Computed values

Task: estimate the r2SCAN+rVV10 result for GaBeCuSe3 (space group Cc).
Answer: formation enthalpy -0.7 eV/atom

Task: estimate the DD-RSH-CAM with spin-orbit coupling result for ordered Cs0.5Na0.5F (space group Pnma).
Answer: theoretical Eg 11.6 eV

Q: What does r²SCAN give for BaC2 (space group P3121)?
A: The modulus of elasticity in shear is 7 GPa and the Young's modulus (Y) is 21 GPa.

Task: estimate the r2SCAN+rVV10 result for As2TeS2 (space group P21/c).
Answer: modulus of elasticity in shear 14 GPa and Young's modulus (Y) 34 GPa

Q: What does r2SCAN+U give for VTiSbO6 (space group P-421m)?
A: The bulk modulus B is 220 GPa.

Task: estimate the r²SCAN result for the (001) surface plane of PdHf10C8S4 (space group P2/m).
Answer: electron work function 5.8 eV

Task: estimate the r²SCAN result for Hf16Y13N30 (space group P-3m1).
Answer: bulk modulus B 222 GPa

Q: What does r²SCAN give for ThAc2BaGeS3 (space group P4/mmm)?
A: The modulus of elasticity in shear is 38 GPa and the Young's modulus (Y) is 97 GPa.

Q: What does r2SCAN+D4 give for Ta2Sc3S10 (space group P-1)?
A: The cell volume per atom is 22 Å^3/atom.

Task: estimate the r²SCAN result for CaSrBN2F (space group R3m).
Answer: cell volume per atom 16 Å^3/atom

Task: estimate the the study of a defect in HSE06 (with r2SCAN's lattice and size correction) result for H in an interstitial position in ZnCu2SiSe4 (space group Pmn21).
Answer: HSE06 donor charge transition level below the conduction band minimum 1.02 eV, defect acceptor ionization energy EA − EV calculated with HSE06 0.72 eV, HSE06 trap depth of the deepest defect level, relative to the nearest band edge 0.72 eV and HSE06 formation energy of H_i⁺ at the VBM (H2 gas reference) 1.31 eV

Task: estimate the HSE result for Ga2PbO4 (space group Ama2).
Answer: formation enthalpy -1.7 eV/atom

Task: estimate the r²SCAN result for Ca3UO6 (space group P21/c).
Answer: modulus of elasticity in shear 53 GPa and Young's modulus (Y) 137 GPa

Task: estimate the HSE06+D3 result for CdCuNaGeS4 (space group I-4).
Answer: formation enthalpy -0.7 eV/atom

Q: What does r²SCAN give for MoTi7N8 (space group R-3m)?
A: The calculated density is 5.91 g/cm³, the energy above the convex hull of competing phases is 40 meV per atom, the crystal binding energy relative to isolated atoms is 6.52 eV/atom and the electronic DOS g(EF) is 0.42 per eV per atom.

Task: estimate the r2SCAN+rVV10 result for Bi9Lu6PbTe24 (space group Cm).
Answer: bulk modulus B 29 GPa